Calculated properties

We ran r²SCAN on ScMnBr5 (C2/c) and found that its magnetic moment is 0.71 μB/atom.
We ran vdW-DF-cx on TiMnTe4 (P-3m1) (-1.5% biaxial strain in the (0001) plane) and found that its magnetic moment is 0.46 μB/atom.